DFT results

monoclinic Sr₃Ga₂N₄ in C2/c by G₀W₀@r2SCAN (with r2SCAN's spin-orbit coupling added) => theoretical minimum direct band gap (G0W0+SOC) 2.95 eV, lowest direct bandgap relative to the fundamental bandgap (one-shot GW with spin-orbit interaction) 0.00 eV
monoclinic InGa₁₁B₄O₂₄ in Pm by G₀W₀@r2SCAN (with r2SCAN's spin-orbit coupling added) => theoretical minimum direct band gap (G0W0+SOC) 5.61 eV, lowest direct bandgap relative to the fundamental bandgap (one-shot GW with spin-orbit interaction) 0.11 eV
orthorhombic PbSnS₂ in Pmc2₁ by G₀W₀@r2SCAN (with r2SCAN's spin-orbit coupling added) => theoretical minimum direct band gap (G0W0+SOC) 1.34 eV, lowest direct bandgap relative to the fundamental bandgap (one-shot GW with spin-orbit interaction) 0.35 eV
orthorhombic Pb₂MoO₄F₂ in Aea2 by G₀W₀@r2SCAN (with r2SCAN's spin-orbit coupling added) => theoretical minimum direct band gap (G0W0+SOC) 4.12 eV, lowest direct bandgap relative to the fundamental bandgap (one-shot GW with spin-orbit interaction) 0.02 eV
Tl2TeO3 in P21/c by G₀W₀@r2SCAN (with r2SCAN's spin-orbit coupling added) => theoretical minimum direct band gap (G0W0+SOC) 3.48 eV, lowest direct bandgap relative to the fundamental bandgap (one-shot GW with spin-orbit interaction) 0.03 eV
weberite-type Na₂Te₂O₇ by G₀W₀@r2SCAN (with r2SCAN's spin-orbit coupling added) => theoretical minimum direct band gap (G0W0+SOC) 3.56 eV, lowest direct bandgap relative to the fundamental bandgap (one-shot GW with spin-orbit interaction) 0.02 eV
monoclinic RuAsTe in P2₁/c by G₀W₀@r2SCAN (with r2SCAN's spin-orbit coupling added) => theoretical minimum direct band gap (G0W0+SOC) 1.64 eV, lowest direct bandgap relative to the fundamental bandgap (one-shot GW with spin-orbit interaction) 0.27 eV
orthorhombic BeHI in Cmc2₁ by G₀W₀@r2SCAN (with r2SCAN's spin-orbit coupling added) => theoretical minimum direct band gap (G0W0+SOC) 6.14 eV, lowest direct bandgap relative to the fundamental bandgap (one-shot GW with spin-orbit interaction) 0.15 eV
tetragonal Li₂MgSnTe₄ in I4̄ by G₀W₀@r2SCAN (with r2SCAN's spin-orbit coupling added) => theoretical minimum direct band gap (G0W0+SOC) 2.49 eV, lowest direct bandgap relative to the fundamental bandgap (one-shot GW with spin-orbit interaction) 0.18 eV
triclinic LiSb₃O₄I₂ in P1 by G₀W₀@r2SCAN (with r2SCAN's spin-orbit coupling added) => theoretical minimum direct band gap (G0W0+SOC) 3.22 eV, lowest direct bandgap relative to the fundamental bandgap (one-shot GW with spin-orbit interaction) 0.07 eV
orthorhombic Tl₃InCl₄ in Pmm2 by G₀W₀@r2SCAN (with r2SCAN's spin-orbit coupling added) => theoretical minimum direct band gap (G0W0+SOC) 3.00 eV, lowest direct bandgap relative to the fundamental bandgap (one-shot GW with spin-orbit interaction) 0.04 eV
zavaritskite (BiOF) in P4/nmm by G₀W₀@r2SCAN (with r2SCAN's spin-orbit coupling added) => theoretical minimum direct band gap (G0W0+SOC) 4.54 eV, lowest direct bandgap relative to the fundamental bandgap (one-shot GW with spin-orbit interaction) 0.00 eV
monoclinic K₂BeTiO₄ in P2₁ by G₀W₀@r2SCAN => theoretical minimum direct band gap (G0W0+SOC) 7.39 eV, lowest direct bandgap relative to the fundamental bandgap (one-shot GW with spin-orbit interaction) 0.00 eV
RbBiF4 in P4/mmm by G₀W₀@r2SCAN (with r2SCAN's spin-orbit coupling added) => theoretical minimum direct band gap (G0W0+SOC) 7.28 eV, lowest direct bandgap relative to the fundamental bandgap (one-shot GW with spin-orbit interaction) 1.52 eV
monoclinic Na₂SnTeO₆ in P2₁/c by G₀W₀@r2SCAN (with r2SCAN's spin-orbit coupling added) => theoretical minimum direct band gap (G0W0+SOC) 3.67 eV, lowest direct bandgap relative to the fundamental bandgap (one-shot GW with spin-orbit interaction) 0.00 eV
rhombohedral LiBiS₂ in R3̄m by G₀W₀@r2SCAN (with r2SCAN's spin-orbit coupling added) => theoretical minimum direct band gap (G0W0+SOC) 1.47 eV, lowest direct bandgap relative to the fundamental bandgap (one-shot GW with spin-orbit interaction) 0.00 eV